Computed values

Calculations on the band of the Hf-O stretch of O bonded to Hf and Mo (mixed with the antisymmetric Hf-O stretch of O bonded to three Hf and Mo; Mo-O stretch of O bonded to three Hf and Mo; one mode per cell) at the reacting site before the step O-MoO2Cl* + H2O → O-MoO2(OH)* + HCl (earlier: MoO2Cl2 binds at O-H and loses Cl as HCl) on (-111) facet of monoclinic HfO₂ hydroxylated to 2.3 terminal and 2.3 bridging OH sites per nm² (1.3 nm² cell) with rev-vdW-DF2 (remark: not checked against measurements; less sure, as it couples to atoms that were held) yield an integrated IR absorption intensity per cell, polarised along the surface normal of 15 km/mol. Calculations on an H atom (of a hydroxyl; nearest O at 0.973 and 2.04 Å; its O has Zn at 1.96 Å (which has 4 O), Zn at 1.97 Å (4 O), In at 2.46 Å (5 O)) at interstitial H (charge -1; as a hydroxyl; nearest metals Zn at 2.3 Å, Zn at 2.4 Å, Zn at 2.7 Å, In at 2.7 Å and In at 3.0 Å) in amorphous In-Zn oxide (In:Zn = 2:1) with HSE06 on r2SCAN geometries (remark: such values missed their lab check, which had only other elements; a learned potential made the glass; it may ionize in a larger cell; metals trap two of the electrons, and in HSE06 such forms are almost never as stable as charge +1) yield a C_Q (e²qQ/h) of ²H of 0.269 MHz and an asymmetry η_Q of the quadrupole coupling tensor of 0.06. With r2SCAN+rVV10, we obtain for the removal of one surface atom as H2O(g) on SrO-terminated tetragonal SrTiO₃(001), initially clean, with 14.9 HCl nm⁻² adsorbed (1.21 nm² cell) (remark: not checked against measurements; a lower structure may exist; a rebuilt layer, which a real surface needn't reach; an upper bound) a removal energy of the most easily removed site found, with surface species providing any ligands of 0.94 eV. Calculations on polar orthorhombic (Pca21) HfO2 with N on 1.56% of the anion sites and F on 1.56% of the anion sites (stress-free, Hf32O62NF cell, uniform polarization reversal through the tetragonal structure) with GGA-PBEsol (remark: not checked against measurements) yield an energy barrier to polarisation reversal, ΔE_b of 80.4 meV per formula unit, an energy of the polarization-reversed state with respect to the starting state, for a fixed dopant arrangement of 2.1 meV per formula unit and a P_s = ΔP/2 along the c axis of 52.7 μC/cm2. Calculations on gaseous CHF2CN (name: difluoroacetonitrile) with binary-encounter-Bethe (BEB) theory on G0W0 levels//ωB97X-D3(BJ) (remark: not checked against measurements) yield a k_ion (Maxwellian electrons, k_BT = 2 eV) of 2.8e-17 m³/s, a k_ion (Maxwellian electrons, k_BT = 3 eV) of 4.2e-16 m³/s, a k_ion (Maxwellian electrons, k_BT = 5 eV) of 4.4e-15 m³/s and a k_ion (Maxwellian electrons, k_BT = 10 eV) of 3.3e-14 m³/s. With ωB97M-V/C-PCM//B3LYP-D4, we obtain for the attack of HF₂⁻ on SiF₃-OGa(OH)₂(H₂O) (a cluster representing gallium silicate) that breaks the Si–O bond in water (3 further explicit waters, etchant at 1 mol/L, associative path) (remark: this method missed its lab check; the change with temperature is unreliable; the metal has fewer neighbors than in many solids, so may react far more easily than its film; the metal may hold too few waters; forms with a further bridge, which can be much lower, were left out) a base-10 logarithm of the per-bond Eyring rate in s⁻¹ at 80 °C and an etchant concentration of 1 mol L⁻¹ of 5.7. With r²SCAN, we obtain for the (Be_Ga–Va_O) defect complex in monoclinic Ga₂O₃ (charge -1, at a 6-fold site of Ga and a 3-fold site of O, C1 but nearly Cs symmetry, atom: the defect's Be, with 3 O as neighbours) an ω_E (stiffest axis, all other atoms clamped) of 784 cm^-1, a ν̃_E (intermediate-stiffness axis, all other atoms fixed) of 756 cm^-1 and an Einstein wavenumber along the softest principal axis (all other atoms fixed) of 414 cm^-1. Calculations on the reaction O-H* + AlMe3 → O-AlMe2* + CH4 (first ligand exchange) on β-Si3N4(0001) with 6.0 OH and 6.0 NH per nm² (1.50 nm² cell) with HSE06-D3(BJ)//r2SCAN+rVV10 (remark: not checked against measurements) yield an adsorption energy E_ads of the reactant (negative = exothermic) of -1.19 eV, a ΔE_rxn (separated reactants → separated products) of -2.00 eV, an energy of reaction ΔE_r at the most favourable site studied (reactants and products both separated) of -2.19 eV, a reaction energy ΔE_r before product desorption, referenced to the separated reactants of -2.27 eV and a ΔE_des (gaseous product) of 0.27 eV. Calculations on N replacing one Si atom near the interface of the Si₃N₄/Si(001) stack after H addition (2.1 Å into the Si from interface 1) with r²SCAN (remark: one site in one model; one charge is only metastable; includes a wider rearrangement of the stack; its depth differs with its charge; the same calculation in HSE06 missed its lab check) yield a 0/-1 trap level above the silicon valence band edge of 1.23 eV and a -1/-2 trap level above the silicon valence band edge of 1.55 eV. Calculations on the band of the symmetric Si-C stretch of CH3 bonded to Si (one mode per cell) at the reacting site before the step O-H* + O-SiMe2(NMe2)* → (O)2SiMe2* + HNMe2 (earlier: SiMe2(NMe2)2 binds at O-H and loses NMe2 as HNMe2) on a-InGaZnO₄ surface at a coverage of 6.9 OH/nm² (1.2 nm² cell) with rev-vdW-DF2 (remark: not checked against measurements; one small patch, and a learned potential made the glass) yield an integrated IR absorption intensity per cell, polarised along the surface normal of 4.3 km/mol. Calculations on heavily doped InSb (F-43m) with 3.12% substitution of In by B ([B] = 4.5×10²⁰ cm⁻³) (periodic array of neutral dopants, at the undoped r2SCAN+rVV10 lattice, no spin-orbit coupling) with HSE06 on r2SCAN geometries (remark: this method missed its lab check) yield a calculated change in the gap between the host-like VBM and CBM on doping of -0.150 eV. Calculations on the (Ga_Zn–Va_O) defect complex in ZnO (net spin 0 μB at charge +3 and 1 μB at charge +2, in a metastable form at charge +3) with DD-r2SCAN (remark: one charge is never the lowest (negative U); the pair isn't bound at some charges) yield a (2+/3+) triple donor level above the valence band of 1.59 eV and a (2+/3+) triple donor level below the conduction band of 1.76 eV. Calculations on the reaction O-SiH2(NEt2)* + H2O → O-SiH(NEt2)(OH)* + H2 (co-reactant's ligand exchange; following O-H* + SiH2(NEt2)2 → O-SiH2(NEt2)* + HNEt2; the grafted Si is bonded to one O of the surface) on α-cristobalite SiO₂(101) slab with 4.9 single Si–OH groups per square nanometer of surface (1.63 nm² cell) with transition-state theory on HSE06-D3(BJ)//r2SCAN+rVV10 with a CCSD(T) cluster correction (remark: r2SCAN+rVV10 missed its lab check on barriers; a higher saddle may lie on the way) yield a log10(k/s⁻¹) from the adsorbed state at 300 °C of -3.5 and a log10(k/s⁻¹) from the adsorbed state at 400 °C of -1.3. Calculations on an O atom (bonded to 1 Si at 1.75 Å and 3 Hf at 2.17 to 2.35 Å; bonded to the added Si; 4.1 Å into the monoclinic HfO2(010) from the electrode's outer plane) at Si on Hf's site (3.2 Å into the monoclinic HfO2(010) from the electrode's outer plane) in a stack of monoclinic HfO₂(010) sandwiched between Pt(111) electrodes with LAK ΔSCF on r2SCAN geometries (remark: atoms' shifts narrowly missed their lab check; one small model of the interface; atoms move off their sites; the shift's zero is unsure by a few tenths of an eV) yield an O 1s core-level shift relative to the mean binding energy 3 to 5.5 Å from the metal in defect-free monoclinic HfO₂(010) of 1.17 eV. Calculations on C on N's site next to O on N's site in wurtzite AlN (P63mc) (charge +1, spin 1/2, about C1 symmetry, nucleus: Al with 3 N at 1.88 to 1.90 Å and 1 C at 1.95 Å, 1.95 Å from the atom with the most spin) with PBEsol on HSE06 geometries (remark: the isotropic part lacks core polarization) yield an isotropic ²⁷Al HFCC of -19.5 MHz and a ²⁷Al anisotropic hyperfine constant b (A∥ = a + 2b) of 1.27 MHz. Calculations on a free-standing 1.83 nm thick (100) film of TaP (I4₁md) (11 atomic layers, 300 K, current along [010]) with PBEsol + non-self-consistent spin-orbit coupling on rescaled r2SCAN geometries (remark: not checked against measurements; functionals differ widely on its moments) yield a width-normalized ballistic conductance at ΔE_F = -0.2 eV of 6.19 G₀/nm, a width-normalized ballistic conductance at ΔE_F = -0.1 eV of 4.38 G₀/nm, a width-normalized ballistic conductance at ΔE_F = +0.1 eV of 2.93 G₀/nm and a width-normalized ballistic conductance at ΔE_F = +0.2 eV of 3.14 G₀/nm. Calculations on a Zn atom (bonded to 4 O at 1.93 to 2.03 Å) in amorphous oxide with a metal composition of In:Ga:Zn = 5:1:3 (defect-free, quenched sample 6) with r2SCAN with semicore states (remark: such values missed their lab check; a learned potential made the glass) yield a QCC C_Q for Zn-67 of -14.1 MHz. With r²SCAN, we obtain for Ga on Si's site near the interface of Si3N4 on the polar faces of GaN (2.8 Å into the amorphous Si3N4 from interface 2, the N face, (000-1), of GaN against Si3N4, at a site bonded to 4 N) (remark: one site in one model; shallow levels aren't counted) an equilibrium defect charge state across the full band gap of GaN of -1 e. Calculations on the aqueous oxidation of the Si-P bond of SiH2(OH)-PH2 (a cluster model of phosphorus-doped silicon) by H2SO5 (3 further explicit waters, etchant at 1 mol/L, its parts already together, multistep oxidation) with ωB97M-V/SMD//B3LYP-D4 (remark: this method missed its lab check; B3LYP-D4 and ωB97M-V disagree, so the saddle may be misplaced) yield a gas-phase electronic term ΔE‡_gas of the Gibbs energy of activation at 25 °C of 13.4 kJ/mol, an implicit solvation term in ΔG‡ (25 °C) of 24.5 kJ/mol, a ZPE correction to the activation free energy at 25 °C of 1.1 kJ/mol, a finite-temperature enthalpy correction to the Gibbs free energy barrier (without ZPVE) at 25 °C of 0.5 kJ/mol and a −TΔS‡ at 25 °C of 49.3 kJ/mol. Calculations on bilayer MoSi₂N₄ in the parallel AbBcBbA BcCaCcB configuration (under a vertical pressure of 4 GPa, sites lettered from the bottom, anions in capitals) with rev-vdW-DF2 with spin-orbit coupling (remark: not checked against measurements) yield an avg. ESP at upper-layer atoms minus avg. ESP at lower-layer atoms of 248.8 mV. With r²SCAN, we obtain for a Ga vacancy in the interface region of an Al₂O₃ overlayer on Ga-terminated GaAs(001) (6.1 Å into the GaAs from interface 1, the upper cation-terminated (001) face of GaAs against Al2O3, at a site bonded to 4 As, Fermi level at the VBM of GaAs, against α-Ga) (remark: one site in one model; not converged with the cell's size; a broken-symmetry spin state; not checked against measurements) a formation energy of the defect with charge q = -1 of 3.80 eV. With LAK on r2SCAN geometries, we obtain for an In atom (bonded to 5 O; to 6 O without the defect; 3.12 Å from the defect) at an O vacancy (charge 0; the missing O was bonded to 3 Ga; nearest metals Ga at 1.5 Å, Ga at 1.6 Å, Ga at 2.6 Å, In at 3.1 Å and Ga at 3.4 Å) in In-Ga-O in the amorphous phase (In:Ga at. ratio 1:2) (remark: such values missed their lab check, which had only other elements; a learned potential made the glass) a nuclear quadrupole interaction constant C_Q(¹¹⁵In) of -390 MHz. With GGA-PBEsol, we obtain for antisite disorder in VSi₂ (P6₂22) (long-range order parameter 0.50, where 1 is ordered and 0 random, begun with parallel moments) (remark: the lattice partly rebuilt itself on relaxing; a cell changed shape, which a film might not allow) an RMS atomic displacement from lattice sites of 0.43 angstrom and a largest principal strain against the perfect crystal at equal volume, in any cell, uncertain by up to 2 points of 4.1 %. Calculations on Be at the Σ3 (111)[1-10] symmetric tilt grain boundary in bcc Mo (one solute atom per 0.69 nm²) with RPBE (remark: the same calculation in r2SCAN missed its lab check) yield a min E_seg vs. substitutional solute in bulk Mo (E_seg < 0: segregation favored) of -1.20 eV. With PBE0-D3(BJ)//ωB97X-D3(BJ), we obtain for the reactant complex of the gas-phase reaction Ru(C2H5)Cp(CO)2 + SiF(OH)(OSiH3)2 → Ru(OSiF(OSiH3)2)Cp(CO)2 + C2H6 (singlet; second reactant: a molecular model of a silanol beside a fluoride; surface modeled: silica) (remark: not checked against measurements) a ΔH(298 K) relative to separated reactants of -26.2 kJ/mol. Calculations on the aqueous cleavage of the Sn-O bond of Sn(OH)3-OIn(OH)2(H2O) (a cluster model of an oxide of In, Ga, Zn or Sn, such as IGZO or ITO) by HF with H3O⁺ (3 further explicit waters, etchant at 1 mol/L, its parts already together, a path on which the metal first binds the new group) with LC-ωPBE-D3(BJ)/SMD//B3LYP-D4 (remark: this method missed its lab check; includes the metal's uptake of water; the metal may hold too few waters; forms with a further bridge, which can be much lower, were left out) yield a G_rel of the 1st intermediate (intact bond, new metal-bound group other than H2O, T = 25 °C, referenced to separated reactants) of -177.1 kJ/mol, a ΔG(IM2) relative to isolated reactants (bond unbroken, new metal-bound group other than H₂O, T = 25 °C) of -124.7 kJ/mol, a ΔG(TS3, Sn–O cleavage) vs. separated reactants at 25 °C of -123.7 kJ/mol and a ΔG_PC relative to isolated reactants (T = 25 °C) of -154.4 kJ/mol. Calculations on a single C atom with free-standing divacancy-containing graphene (where it lands) with HSE06-D3(BJ) on r2SCAN+rVV10 geometries (remark: bonds of the sheet break open) yield a total magnetization of 2 μB. Calculations on P on Si's site at the Si core of the 90° Shockley partial in SiC (F-43m) (Burgers vector 1/6⟨112⟩, line along ⟨110⟩, glide plane (111), core structure: glide set, with the double-period reconstruction, one defect per 12.3 Å of line) with r²SCAN (remark: this method missed its lab check in Si) yield a dislocation binding energy of the defect with charge +1, positive if attractive of 0.72 eV. Calculations on the reaction Rh(C2H4)2(acac)* → Rh(CH3C(O)CHC(CH2)O)(C2H4)2* + H* on Rh(211) precovered with 1.7 acac per nm² (1.78 nm² cell, acac: acetylacetonate) with rev-vdW-DF2 (remark: this method missed its lab check on clean surfaces' barriers) yield an activation barrier relative to the adsorbed reactant of 0.60 eV. Calculations on the reactant complex (RC) of the protolysis W(NH₂)₂Cl₄(g) + NH₃(g) → W(NH₂)₃Cl₃(g) + HCl(g) (singlet) with ωB97X-D3(BJ) yield a H–Cl separation for the bond created by the reaction of 2.32 angstrom and a hydrogen-chlorine bond order from Mayer analysis for the bond that the reaction forms of 0.04. Calculations on an O atom (bonded to 3 In and 1 Ga; 3.17 Å from the defect) at an O vacancy (charge +2; the missing O was bonded to 3 In; nearest metals In at 2.5 Å, In at 2.6 Å, In at 2.9 Å, Ga at 3.1 Å and In at 3.2 Å) in In-Ga-O in the amorphous phase (In:Ga at. ratio 3:1) with HSE06 on r2SCAN geometries (remark: such values missed their lab check; a learned potential made the glass; includes a lasting rearrangement of the glass) yield a NQCC C_Q for ¹⁷O of 2.37 MHz. Calculations on the reactant complex of the gas-phase protolysis W(NH2)F5 + NH3 → W(NH2)2F4 + HF (singlet) with ωB97X-D3(BJ) yield a H–F separation for the bond created by the reaction of 2.20 angstrom and a hydrogen-fluorine bond order from Mayer analysis for the bond that the reaction forms of 0.00.